First-principles data

We ran HSE06+D3 on Li1 N1 Sn1 (space group P6_3mc, No. 186) and found that its magnetization M is 0.00 μB/atom. We ran HSE06 on BaSrLaBiO6 (space group P-1) and found that its magnetization M is 0.00 μB/atom. When Mg2Si3O8 (space group C2/m) is calculated with r2SCAN+rVV10, the magnetization M is 0.00 μB/atom. When O2 Po1 (space group Fm-3m, No. 225) is calculated with B3LYP, the magnetization M is 0.00 μB/atom. We ran r2SCAN+U on MgFeBr4 (space group P-1) and found that its magnetization M is 0.00 μB/atom. We ran r²SCAN on fcc Pb and found that its magnetization M is 0.00 μB/atom. We ran HSE06 on CaMgSiO4 olivine and found that its magnetization M is 0.00 μB/atom. When NaInTe2 (space group I4/mcm) is calculated with r2SCAN+rVV10, the magnetization M is 0.00 μB/atom. When K1 O14 P3 U2 (space group Pbcn, No. 60) is calculated with r²SCAN, the magnetization M is 0.00 μB/atom. When Ti3Rh2In3 (space group P-62m) is calculated with r²SCAN, the magnetization M is 0.00 μB/atom. When F8 O1 P1 Sb1 (space group P2_1/c, No. 14) is calculated with HSE06+D3, the magnetization M is 0.00 μB/atom. When Mn2 N1 Zn1 (space group Cmcm, No. 63) is calculated with r²SCAN, the magnetization M is 0.00 μB/atom. We ran r²SCAN on NdCd6 (space group P4/mmm) (remark: 4f moments left out) and found that its magnetization M is 0.00 μB/atom. We ran r²SCAN on W3MnB4 (space group Pmm2) and found that its magnetization M is 0.34 μB/atom. We ran r²SCAN on Be1 Cu4 Lu1 (space group P-6m2, No. 187) and found that its magnetization M is 0.00 μB/atom. We ran r2SCAN+rVV10 on B2 Co3 Zr1 (space group P6/mmm, No. 191) and found that its magnetization M is 0.00 μB/atom.